Calculated properties

| crystal | space group | case | functional | result |
|---|---|---|---|---|
| Al₂Se₂S | Cm, No. 8 | - | r2SCAN+D3(BJ) | largest normal-mode wavenumber at the simulation cell's Brillouin-zone center 507.1 1/cm; ΔE_mix vs. P3m1 Al₂Se₃ and P3m1 Al₂S₃ 5.664 meV atom⁻¹ |
| Co₃Fe₂Ge | P3̄m1, No. 164 | ε_[0001] = -1%, uniaxial | MS-PBEl | net spin moment 1.79 μ_B/atom |